DFT results

Hg2As3I [C2/c, no. 15] was studied in r²SCAN+rVV10, where its net magnetization equals 0.0 μB per atom.

manganese orthosilicate olivine was studied in r²SCAN+U+rVV10, where its net magnetization equals 0.0 μB per atom.

Fe2OF4 [Ima2, no. 46] was studied in r²SCAN+U, where its ΔH_f equals -2.3 eV atom⁻¹.

Within r²SCAN, Mn3Fe3Ta2O12 [P1] is found to have a ΔH_f of -2.2 eV atom⁻¹.

VCrAsO6 [C2, no. 5] was studied in r²SCAN, where its ΔH_f equals -2.0 eV atom⁻¹.

SrLiHTe [P3m1, no. 156] was studied in PBE, where its calculated density equals 4.32 g/cc, its energy relative to competing phases equals 49 meV per atom and its cohesive energy per atom equals 3.01 eV atom⁻¹.

Hf2NiN2 [I4/mmm, no. 139] was studied in PBE, where its net magnetization equals 0.0 μB per atom.

Within PBEsol+DMFT at 600 K, spinel Ti2MgO4 (double counting: following, kelvin: 600) is found to have a magnetic-ion share of the DMFT DOS at the gap edge where that share is smaller (0 if gapless or if a wide band sets the gap) of 0.0 %.